DFT results

r2SCAN+rVV10 gives CuPt$_{3}$CrS$_{5}$ (P1) a ρ of 8.15 g/cm3, an energy relative to competing phases of 69 meV per atom and a cohesion energy of 4.72 eV atom⁻¹.

r²SCAN gives CoAlSi (F-43m) a ΔE$_{f}$ of -0.33 eV atom⁻¹.

r²SCAN predicts that BaC2 (Cmcm) has a calculated energy gap of 2.17 eV.

r2SCAN+U predicts that Cu$_{3}$FeRh$_{4}$O$_{9}$ (P-6m2) (remark: the magnetic order is undecided) has a maximum magnetic moment on an individual atom of 3.65 Bohr magnetons.

r²SCAN gives a (110)-oriented A15 Nb$_{3}$Al surface (Pm-3n) an E$_{surf}$ of 2.40 J/m2.

r²SCAN gives Pd3H2 (R-3c) a bulk modulus K of 134 GPa.

r²SCAN predicts that a (210)-oriented full-Heusler Fe$_{2}$TiGe surface (treated as non-magnetic) has an E$_{surf}$ of 3.02 J/m2.

r²SCAN gives Be$_{4}$BP (I-4) an atomic volume of 9.2 Å³/atom.

r²SCAN predicts that K$_{2}$CuCo$_{2}$(SH)S$_{3}$ (Aem2) has a bulk modulus K of 33 GPa.

GGA-PBEsol gives CsCl-type TiZn an atomic volume of 14.9 Å³/atom.

G0W0 with the Bethe-Salpeter equation (from r2SCAN) gives tetragonal perovskite BaTiO$_{3}$ (remark: estimated for the indirect exciton, with the direct one at 3.69 eV) a calculated optical energy gap from BSE on top of G0W0 of 3.19 eV. As measured, BaTiO3 (P4mm) has a band gap of 3.2 eV (tetragonal, approximate).

r²SCAN gives a (311)-oriented GeS$_{2}$ surface (Fd-3m) an E$_{surf}$ of 0.18 J/m2.

r2SCAN+rVV10 predicts that AgInGe$_{2}$As$_{4}$ (I-4) has a bulk modulus K of 66 GPa.

r²SCAN gives MgMo$_{2}$O$_{4}$ (I-4m2) an elastic shear modulus of 67 GPa and an E-modulus of 177 GPa.

r²SCAN predicts that Sr$_{2}$Sc$_{2}$Se$_{5}$ (Cmc2$_{1}$) has an atomic volume of 26.9 Å³/atom.

r2SCAN+U+rVV10 gives CoMn2S3 (I-42d) an atomic volume of 20.9 Å³/atom.